First-principles data

formula; symmetry; theory; valence-band spin splitting [meV]; coefficient α of the SOC-induced valence-band spin splitting [eV Å]; spin-splitting energy ΔE (CB) [meV]; spin-splitting strength α in the conduction band [eV Å]
CdGe5Br12; C2/m; r²SCAN with spin–orbit coupling; 0.00; 0.00; 0.00; 0.00
C6H9ClN2O6P2; P-1; r²SCAN with spin–orbit coupling; 0.00; 0.00; 0.00; 0.00
BiTaO4; I4_1/a; r²SCAN with spin–orbit coupling; 0.00; 0.00; 0.00; 0.00
Cs3Mg2PaS6; C2/m; r²SCAN with spin–orbit coupling; 0.00; 0.00; 0.00; 0.00
LiTlSnF4; P21/m; r²SCAN with spin–orbit coupling; 0.00; 0.00; 0.00; 0.00
CsAgCeCl6; P-31c; r²SCAN with spin–orbit coupling; 0.00; 0.00; 0.00; 0.00
Ga4SnTe7; Pmn2_1; r²SCAN with spin–orbit coupling; 20; 0.33; 12; 0.28
Li2Sr3Mg2Bi4; P-3m1; r²SCAN with spin–orbit coupling; 0.00; 0.00; 0.00; 0.00